hydroxylated anatase TiO2(001) slab with 4.7 terminally bound OH per nm² of surface, O atom (in HO2; bonded to O, and to Ti of the surface; accepting an H bond from O) of the adsorbed product of the step OH* + H2O2 → OOH* + H2O, adsorption density 0.78 nm⁻² by r2SCAN on r2SCAN+rVV10 geometries (remark: the real surface's full reconstruction is left out; the product may have lower forms; less sure, as electrons probably drifted into a level that the hole pulls down) -> Bader atomic charge q(O) in the core-hole final state, hole charge counted -0.26 e, adsorbate's uptake of Bader electrons in response to core ionisation (overstates the charge transfer) 0.44
monoclinic HfO2, Ca–S complex (CaHf–SO), charge 0, on the O site with 3 Hf at 2.04 to 2.14 Å, atom: O with 1 S at 1.70 Å, 2 Hf at 2.11 to 2.44 Å and 1 Ca at 2.24 Å, 1.7 Å from the defect by r²SCAN -> ground-state Bader charge of O -1.19 e, change in O Bader charge relative to the perfect crystal 0.10 e
amorphous Ta2O5 bearing 4.7 OH groups per square nanometer, surface O atom (bonded to H and Ta, and to Hf of the adsorbate; 0.9 Å below the adsorbate-free surface's top heavy atom) beside the adsorbed product of the step O-H* + O-Hf(NEtMe)3* → (O)2Hf(NEtMe)2* + HNEtMe (earlier: Hf(NEtMe)4 binds at O-H and loses NEtMe as HNEtMe), adsorption density 0.79 nm⁻² by r2SCAN on r2SCAN+rVV10 geometries (remark: one small patch, and a learned potential made the glass; the surface is metastable, as it has a lower form; the product may have lower forms) -> Bader charge on O in the ground state -1.34 e, Bader atomic charge q(O) in the core-hole final state, hole charge counted -0.82 e
(010)-oriented β-Ga2O3 with a hydroxylated surface (terminal OH: 5.8 × 10¹⁴ cm⁻², bridging OH: 5.8 × 10¹⁴ cm⁻²), surface O atom (bonded to H and Ga, and to Ga of the adsorbate; 0.3 Å below the adsorbate-free surface's top heavy atom) beside the adsorbed product of the step O-GaEt2* + N2O → O-GaEt(OEt)* + N2 (earlier: GaEt3 binds at O-H and loses Et as C2H6), adsorption density 0.73 nm⁻² by r2SCAN on r2SCAN+rVV10 geometries (remark: the product may have lower forms) -> Bader charge on O in the ground state -1.30 e, Bader atomic charge q(O) in the core-hole final state, hole charge counted -0.85 e
hydroxylated hexagonal La2O3(0001) with a surface OH concentration of 10.0 × 10¹⁴ cm⁻², O atom (bonded to Mo) of intact adsorbed MoO2Cl2, adsorption density 0.83 nm⁻² by r2SCAN on r2SCAN+rVV10 geometries (remark: one of several forms of this termination; the surface is metastable, as it has a lower form; partly dissociated, with a bond stretched by over 18%; a bond of the surface opens) -> Bader charge on O in the ground state -0.87 e
α-cristobalite SiO2(101) with 4.9 Q³ silanols/nm², O atom (in C4H10GaO3; bonded to O and C) of the adsorbed product of the step O-GaEt2* + O3 → O-GaEt(OOOEt)* (earlier: GaEt3 binds at O-H and loses Et as C2H6), adsorption density 0.61 nm⁻² by r2SCAN on r2SCAN+rVV10 geometries (remark: the product may have lower forms) -> Bader charge on O in the ground state -0.56 e, Bader atomic charge q(O) in the core-hole final state, hole charge counted -0.31 e, adsorbate's uptake of Bader electrons in response to core ionisation (overstates the charge transfer) 0.10
alpha-quartz GeO2 (P3_121, no. 152), F–Si complex (FO–SiGe), defect charge of +1 by r²SCAN -> Bader charge of one O atom 3.5 Å from the defect center -1.45 e, Bader charge of one Ge atom 3.5 Å from the defect center 2.52 e, Bader charge of one O atom 3.8 Å from the defect center -1.26 e, Bader charge of one Ge atom 3.8 Å from the defect center 2.52 e, Bader charge of one Ge atom 3.9 Å from the defect center 2.54 e, Bader charge of one O atom 4.2 Å from the defect center -1.28 e
zircon-type ZrSiO4, vacancy–H complex (V_O–H_i), charge +1, atom: O with 1 Si at 1.63 Å and 2 Zr at 2.04 to 2.29 Å, 4.2 Å from the defect by r²SCAN (remark: the H fills the vacancy) -> ground-state Bader charge of O -1.46 e, change in O Bader charge relative to the perfect crystal 0.02 e